{"formula": "aqueous cleavage of the Si-H bond of SiH-H on an edge of a ten-atom cage cut from silicon and capped with H, as on a (100) face (a cluster model of silicon) by acid hydrolysis with H3O⁺", "case": "microsolvated by 3 additional H2O, c(etchant) = 1 mol/L, direct path without an adduct", "xc": "ωB97M-V/SMD//B3LYP-D4", "remark": "this method missed its lab check; the change with temperature is unreliable; probably too high, as the hydronium must stay beside the bond", "overall free-energy barrier ΔG‡ (80 °C, largest climb from the reactants or any earlier minimum) [kJ mol⁻¹]": 145.5, "log10 of the Eyring rate constant per bond (s⁻¹) at 80 °C and 1 M etchant": -8.7, "overall free-energy barrier ΔG‡ (160 °C, largest climb from the reactants or any earlier minimum) [kJ mol⁻¹]": 160.7, "log10 of the Eyring rate constant per bond (s⁻¹) at 160 °C and 1 M etchant": -6.4}
{"formula": "amorphous In-Ga oxide (In:Ga = 1:1)", "case": "O atom (neighbours Ga at 1.96 Å (which has 5 O), In at 2.03 Å (4 O), In at 2.16 Å (5 O); 2.79 Å from the defect) at an O vacancy holding one H (charge +1; as H on metal; the missing O was bonded to 1 In and 2 Ga; nearest metals Ga at 1.9 Å, Ga at 1.9 Å, In at 2.4 Å, In at 3.4 Å and Ga at 3.5 Å)", "xc": "DFT (r2SCAN)", "remark": "such values missed their lab check; a learned potential made the glass", "¹⁷O quadrupolar coupling constant C_Q [MHz]": 6.11, "quadrupolar asymmetry": 0.42}
{"formula": "β-phase Ga₂O₃ (010) facet with a hydroxyl layer of 5.8 terminally bound and 5.8 bridge-bonded OH per nm²", "case": "surface O atom (bonded to 2 H and Ga; donating an H bond to O; 0.2 Å below the adsorbate-free surface's top heavy atom) beside reacted HCOOH (split into CHO2 (on Ga) and H (on O)), surface coverage 0.73 nm⁻²", "xc": "HSE06 ΔSCF on r²SCAN+rVV10 geometries", "remark": "its lab check passed, but had no case like this; other products may be lower", "O 1s binding energy (referenced to the vacuum level of the adsorbate-free surface, calibrated to one measured line) [eV]": 538.55, "binding energy offset of the oxygen 1s photoemission peak from the substrate's own peak [eV]": 2.80}
{"formula": "hydroxylated m-ZrO₂(-111) at a bridging OH coverage of 4.5 nm⁻²", "case": "C atom (bonded to N and 2 C; C-N 1.37 Å, C-C 1.40 to 1.41 Å) of intact adsorbed benzotriazole, surface coverage 0.75 nm⁻²", "xc": "r²SCAN ΔSCF on r²SCAN+rVV10 geometries", "remark": "not checked against measurements; at best metastable, as a reacted form is lower; a bond of the surface opens", "core-level C 1s binding-energy shift (relative to C bonded to N and 2 C in gaseous benzotriazole, 1.38, 1.40 and 1.41 Å from its heavy neighbours) [eV]": -0.63, "initial-state part of the C 1s shift (relative to C bonded to N and 2 C in gaseous benzotriazole, 1.38, 1.40 and 1.41 Å from its heavy neighbours) [eV]": 0.38, "final-state (screening) part of the C 1s shift (relative to C bonded to N and 2 C in gaseous benzotriazole, 1.38, 1.40 and 1.41 Å from its heavy neighbours) [eV]": -1.01}
{"formula": "bare monoclinic HfO2(001)", "case": "C atom (bonded to H, 2 C and Ru, and to Hf of the surface; one of 2 alike) of intact adsorbed Ru(EtCp)2, coverage 0.95 per nm²", "xc": "r²SCAN on r²SCAN+rVV10 geometries", "remark": "the surface is metastable, as it has a lower form; partly dissociated, with a bond stretched by over 18%; a bond of the surface opens", "ground-state QTAIM charge of C [e]": -0.34, "Bader charge of C with the core hole (hole charge included) [e]": -1.34, "ΔN_Bader of the adsorbate (core-hole state minus ground state, overestimates charge transfer)": 0.21, "highest minus lowest initial-state C 1s core-level shift (CLS) among like atoms [eV]": 0.23}
{"formula": "reaction Ir(C2H4)2(acac)* → Ir(CH3C(O)CC(CH3)O)(C2H4)2* + H* on Ir(111) precovered with 15.5 Zn per nm²", "case": "1.61 nm² cell, acac: acetylacetonate", "xc": "RPBE//rev-vdW-DF2", "remark": "the barrier may be far too high, as the path may not begin at the reactant's lowest pose", "transition-state level on the energy profile, with the gas-phase reactant as zero [eV]": 3.09}
{"formula": "amorphous In-Zn oxide (In:Zn = 1:5)", "case": "Zn atom (bonded to 5 O; 3.14 Å from the defect) at interstitial H (charge -1; as H on metal; nearest metals In at 1.8 Å, Zn at 2.7 Å, In at 2.8 Å, Zn at 2.9 Å and Zn at 2.9 Å)", "xc": "DFT (r2SCAN)", "remark": "such values missed their lab check; a learned potential made the glass; usually not the lowest form at this charge; includes a lasting rearrangement of the glass", "⁶⁷Zn NQCC (C_Q) [MHz]": 14.9, "quadrupolar asymmetry": 0.46}
{"formula": "SiH₃Cl on the Si-terminated (111) facet of TiSi₂ (C54 structure) after preadsorption of 1.7 C₆H₆ per nm²", "case": "1.82 nm² surface supercell", "xc": "r²SCAN+rVV10//rev-vdW-DF2", "remark": "the same calculation in rev-vdW-DF2 missed its lab check on clean surfaces; a pose with a barely broken bond is lower; an adsorbed state may be short-lived", "binding energy to the surface (negative if bound) [eV]": -0.55}
{"formula": "amorphous silicon nitride with excess silicon and 13 at.% incorporated H (SiN:H, simulated as Si₅₂N₅₆H₁₆)", "case": "reaction Si-H + HBr → Si-Br + H2 of one molecule with one Si-H bond, at one 1.48 Å Si–H bond selected for a low transition-state energy, attacked Si coordinated by 1 H and 3 N, leaving H by 1 Si", "xc": "transition-state theory on r²SCAN+rVV10", "remark": "not checked against measurements; the glass is a bond-switching model; may be several orders of magnitude too high; no tunnelling or back reaction", "log10(k/s⁻¹) at 25 °C, with the molecule already next to the bond": -4.8, "common logarithm of the rate per bond in s⁻¹ at sorption equilibrium with 1 bar of gas at 25 °C": -5.7}
{"formula": "amorphous In-Ga-Zn-O (In:Ga:Zn = 5:1:3)", "case": "In atom (with a share of the trapped electrons; neighbours O at 2.12, 2.18, 2.30 and 2.52 Å; nearest metal Zn at 3.11 Å; 3.77 Å from the defect) at interstitial H (charge -1; as a hydroxyl; nearest metals Zn at 2.5 Å, Zn at 2.8 Å, In at 2.8 Å, In at 2.8 Å and Zn at 2.8 Å)", "xc": "DFT (r2SCAN)", "remark": "not checked against measurements; a learned potential made the glass; it may ionize in a larger cell; metals trap two of the electrons, and in HSE06 such forms are almost never as stable as charge +1; includes a lasting rearrangement of the glass; without the cell's charged background, about 0.2 eV higher per unit of positive charge; with the core hole its sign may differ", "initial-state In 1s binding energy relative to the average for indium in the defect-free film [eV]": 0.16, "initial-state contribution to the In 1s binding energy shift, referenced to the same atom with no defect present [eV]": -0.07}
{"formula": "ligand redistribution IrCl₃(g) + SiH₂I₂(g) → IrCl₂I(g) + SiH₂ClI(g)", "xc": "ωB97X-D3(BJ)", "Ir–Cl interatomic distance for the bond that reacts in the first reactant [Å]": 2.18, "Mayer bond index for the Ir-Cl bond that reacts in the first reactant": 1.14, "Hirshfeld atomic charge on iridium in reactant 1 [e]": 0.28, "Si–I bond length (reacting bond, second reactant) [Å]": 2.41, "Mayer bond order (MBO) of the reactive Si–I bond in the second reactant": 1.18, "silicon partial charge in reactant 2 (Hirshfeld scheme) [e]": 0.24}
{"formula": "Ru₅₀Mo₅₀ in amorphous form", "case": "generated by the melt-quench method, ionic motion neglected", "xc": "LDA + Kubo-Greenwood on PBEsol geometries", "remark": "the same calculation in r2SCAN missed its lab check on glasses; a learned potential made the glass", "residual resistivity [μΩ-cm]": 100}
{"formula": "a-HfO₂ on a-SiO₂", "case": "Hf atom (bonded to 6 O at 1.97 to 2.73 Å; 2.1 Å from the defect's centre; 4.8 Å into the amorphous HfO2 from the other interface) at an O vacancy (charge +1; spin moment 1 μB; 5.5 Å into the amorphous HfO2 from the interface) in a stack", "xc": "r²SCAN ΔSCF on HSE06 geometries", "remark": "atoms' shifts narrowly missed their lab check; one small model of the interface; the mean of any spin-split line; the frozen core made Hf's shifts 21% too large in test molecules", "ΔE_B(Hf 4f) referenced to the average line position inside the a-HfO₂ layer without the defect [eV]": -0.60}
{"formula": "the aqueous oxidation of the Si-H bond of Si(OSiH3)(SiH3)2-H (a cluster model of silicon's native oxide) by H2O2 with NH3", "case": "3 further explicit waters, etchant at 1 mol/L, its parts already together, multistep oxidation", "xc": "ωB97M-V/C-PCM//B3LYP-D4", "remark": "this method missed its lab check; the change with temperature is unreliable; probably too high, as this functional overestimates saddles with a long O-O bond", "per-bond log10 TST rate (rate in s⁻¹) for 1 M preassociated etchant at T = 80 °C": -1.1}
{"formula": "H-terminated 4H-SiC(0001) (one H per top Si) with 9.2 H per nm² replaced by Cl", "case": "reaction H(surface) + HCl(g) → Cl(surface) + H2(g), surface unit cell of 0.98 nm²", "xc": "r²SCAN+rVV10", "remark": "this method missed its lab check on metals; a rebuilt layer, which a real surface needn't reach; on the hexagonally stacked one of this polytype's two terraces", "average ΔE of reaction over the coverage range from zero to the present coverage [eV]": -0.69, "coverage-averaged reaction energy, 6.1 nm⁻² → this coverage [eV]": -0.35}
{"formula": "amorphous Ga-Zn oxide (Ga:Zn = 1:1)", "case": "O atom (bonded to 1 Ga and 2 Zn; 3.33 Å from the defect) at an O vacancy holding one H (charge +1; as H on metal; the missing O was bonded to 1 Ga and 3 Zn; nearest metals Zn at 1.9 Å, Zn at 1.9 Å, Ga at 2.0 Å, Zn at 2.4 Å and Zn at 3.7 Å)", "xc": "LAK on r²SCAN geometries", "remark": "such values missed their lab check; a learned potential made the glass", "¹⁷O quadrupolar coupling constant C_Q [MHz]": 5.04}
{"formula": "gaseous CuF(OH)", "case": "name: fluoro(hydroxo)copper", "xc": "binary-encounter-Bethe (BEB) theory on G0W0 levels//ωB97X-D3(BJ)", "remark": "not checked against measurements", "electron-impact total ionization cross section (TICS) at 100 eV [Å²]": 6.36, "electron-impact total ionization cross section (TICS) at 200 eV [Å²]": 6.08, "electron-impact total ionization cross section (TICS) at 500 eV [Å²]": 4.29, "electron-impact total ionization cross section (TICS) at 1000 eV [Å²]": 2.83}
{"formula": "lone Mn atom adsorbed on Ru(0001) with both in-plane lattice constants expanded by 1.5%", "xc": "r²SCAN+rVV10", "remark": "this method missed its lab check on metal adatoms", "adatom binding energy relative to the free atom (negative = bound) [eV]": -3.712}
{"formula": "VN/Zn₀.₆₇Mg₀.₃₃O/VN stack in short circuit ((0001)-oriented wurtzite film, N-terminated (111) electrodes)", "case": "thickness: 8 cation planes, alloy ordering: zigzag chains of the minority cation, electrodes: B1 VN strained to the film, model: abrupt, single-domain, interface: the one P points away from", "xc": "r²SCAN+rVV10", "remark": "not checked against measurements; an electrode reconstructed", "number of contacts per unit area between film O and electrode V atoms [per nm²]": 7.3, "length of the shortest contact between oxygen in the film and vanadium in the electrode [Å]": 1.90, "mean interfacial bond length between film O and electrode V [Å]": 1.92, "number of contacts per unit area between film Zn and electrode V atoms [per nm²]": 14.7, "length of the shortest contact between zinc in the film and vanadium in the electrode [Å]": 2.93, "mean interfacial bond length between film Zn and electrode V [Å]": 3.13}
{"formula": "the reaction Al(C2H5)3* → Al(C2H5)2* + C2H5* on Al/Ir-terminated IrAl(110) precovered with 2.9 PF3 per nm²", "case": "1.02 nm² cell", "xc": "optB88-vdW//rev-vdW-DF2", "remark": "the same calculation in rev-vdW-DF2 missed its lab check on clean surfaces' barriers; the barrier may be far too high, as the path may not begin at the reactant's lowest pose; the saddle has no imaginary mode on a rigid slab", "transition-state level on the energy profile, with the gas-phase reactant as zero [eV]": -1.02}
{"formula": "elemental tantalum", "sg": "P4₂/mnm, #136", "case": "interstitial sulfur (Sᵢ) diffusion, fastest diffusion direction [001], 1 bar S₂, dilute limit assumed, compound formation neglected", "xc": "RPBE + harmonic transition-state theory on rescaled r²SCAN geometries and vibrations", "remark": "not checked against measurements; beyond the dilute limit, so only a formal value", "log10 permeability in atoms/(m·s) at 100 °C": 13.4, "log10 permeability in atoms/(m·s) at 400 °C": 14.9}
{"formula": "aqueous-phase silicon–nitrogen bond hydrolysis assisted by NH₃ in silicon nitride modeled as the Si(OH)₃-NHSi(OH)₃ cluster", "case": "with 3 extra explicit water molecules and 1 M etchant, via an associative route", "xc": "ωB97M-V/SMD//B3LYP-D4", "remark": "this method missed its lab check", "G(product complex) − G(separated reactants) at 25 °C [kJ mol⁻¹]": -14.9}
{"formula": "interstitial H in amorphous Sn-Zn-O with an Sn/Zn atomic ratio of 2/1", "case": "averaged over sites, Fermi level at E_C, chemical potential from ½H₂", "xc": "DD-PBE0", "remark": "a learned potential made the glass; not checked against measurements", "formation energy in charge state +1 [eV]": -0.62, "E_f (q = -1, hydride only at q = -1) [eV]": 1.12}
{"formula": "2H-MoS2 (P63/mmc) with Os on 4.17% of the Mo sites (7.7×10²⁰ cm⁻³)", "case": "bulk layered crystal, periodic array of neutral dopants, at the undoped r2SCAN+rVV10 lattice, site symmetry mm2, no spin-orbit coupling", "xc": "TASK on r²SCAN+rVV10 geometries", "remark": "not checked against measurements", "energy of the conduction valley at K relative to the valley between Γ and K (undoped host) [eV]": -0.072, "change on doping in the energy of the conduction valley at K relative to the valley between Γ and K [eV]": -0.073}
{"formula": "reactant complex of the gas-phase ligand exchange Co(tmeda)Cl2 + AlH(CH3)2 → CoH(tmeda)Cl + Al(CH3)2Cl", "case": "quartet; tmeda: tetramethylethylenediamine", "xc": "PBE0-D3(BJ)//ωB97X-D3(BJ)", "remark": "not checked against measurements", "H − H(separated reactants) at 298 K [kJ mol⁻¹]": -95.0}
{"formula": "amorphous In-Ga-Zn-O (In:Ga:Zn = 3:2:1)", "case": "O atom (of a hydroxyl; neighbours Ga at 2.05 Å (which has 5 O), In at 2.25 Å (3 O), In at 2.28 Å (6 O); H at 1.021 Å; 1.02 Å from the defect) at interstitial H (charge -1; as a hydroxyl; nearest metals Ga at 2.3 Å, Ga at 2.5 Å, In at 2.6 Å, In at 3.1 Å and In at 3.2 Å)", "xc": "DFT (r2SCAN)", "remark": "such values missed their lab check; a learned potential made the glass; metals trap two of the electrons, and in HSE06 such forms are almost never as stable as charge +1; includes a lasting rearrangement of the glass; the sign means little, as η is near 1", "¹⁷O quadrupolar coupling constant C_Q [MHz]": -5.17, "quadrupolar asymmetry": 0.94}
{"formula": "cobalt metal", "sg": "Fm-3m, #225", "case": "(5 -1 1) surface plane, non-reconstructed, misoriented from the (100) plane", "xc": "DFT (PBEsol)", "remark": "not checked against measurements", "E_surf [J/m²]": 3.06}
{"formula": "ordered Ga₀.₁₂₅Al₀.₈₇₅N", "sg": "Cm, #8", "case": "barium dopant on an aluminum site (Ba_Al), chemically ordered alloy, 2a site, 4 N neighbors, mean bond length 1.90 Å, elemental reservoirs", "xc": "hybrid DFT (HSE06)", "remark": "a lower state may be missing; not checked against measurements", "ΔH_f (E_F = E_VBM + E_g/2) [eV]": 6.63, "thermodynamically stable charge state at E_F = E_VBM + E_g/2 [e]": -1, "defect formation energy at the valence band maximum (q = +2) [eV]": 6.44, "defect formation energy at the valence band maximum (q = +1) [eV]": 6.93, "defect formation energy at the valence band maximum (q = 0) [eV]": 7.67, "defect formation energy at the valence band maximum (q = -1) [eV]": 9.24}
{"formula": "amorphous GaZnO_x (Ga/Zn = 1/5)", "case": "Zn atom (bonded to 4 O; 2.43 Å from the defect) at interstitial H (charge -1; as a hydroxyl; nearest metals Zn at 2.2 Å, Zn at 2.4 Å, Zn at 2.4 Å, Zn at 2.4 Å and Zn at 2.8 Å)", "xc": "DFT (r2SCAN)", "remark": "not checked against measurements; a learned potential made the glass; it may ionize in a larger cell; metals trap two of the electrons, and in HSE06 such forms are almost never as stable as charge +1; includes a lasting rearrangement of the glass; without the cell's charged background, about 0.2 eV higher per unit of positive charge; with the core hole its sign may differ", "initial-state Zn 1s binding energy relative to the average for zinc in the defect-free film [eV]": -0.20, "initial-state contribution to the Zn 1s binding energy shift, referenced to the same atom with no defect present [eV]": 0.10}
{"formula": "a shorted capacitor of polar (Pca21) Hf0.5Zr0.5O2 (001) between Ta-ended TaN(111) electrodes", "case": "8 cation planes thick, ordered alloy, rock-salt TaN strained to fit the film, abrupt single-domain model, polarization counted from cubic fluorite, with 1/2 O added for each outermost cation at its top interface", "xc": "r²SCAN+rVV10", "remark": "not checked against measurements; an electrode reconstructed; such voltages were far off in lab checks, mostly with the wrong sign", "top-minus-bottom electron barrier asymmetry at D = 0, expressed as a voltage [V]": -0.45}
{"formula": "β-trisilicon tetranitride", "case": "magnesium-silicon pair (Mg_Si–Si_N), q = +3, 3-fold coordinated N site, host N–Si bond lengths 1.73–1.74 Å", "xc": "DFT (r2SCAN)", "remark": "such values missed their lab check; the frozen core may make Si's shifts 10 to 20% too large", "initial-state shift in Si 2p core-electron binding energy (ΔCEBE) from its perfect-crystal value, for a single atom 2.1 Å from the defect center [eV]": 1.52, "initial-state shift in Si 2p core-electron binding energy (ΔCEBE) from its perfect-crystal value, for a single atom 2.2 Å from the defect center [eV]": 1.52, "initial-state shift in Si 2p core-electron binding energy (ΔCEBE) from its perfect-crystal value, for a single atom 2.6 Å from the defect center [eV]": 2.15, "initial-state shift in Si 2p core-electron binding energy (ΔCEBE) from its perfect-crystal value, for a single atom 4.0 Å from the defect center [eV]": 1.45}
{"formula": "amorphous In-Ga-Zn-O (In:Ga:Zn = 2:1:3)", "case": "O atom (bonded to 2 In and 2 Zn at 1.96 to 2.27 Å), quenched, defect-free, sample ID 5", "xc": "r²SCAN with semicore states", "remark": "such values missed their lab check; a learned potential made the glass", "¹⁷O quadrupolar coupling constant C_Q [MHz]": 3.28}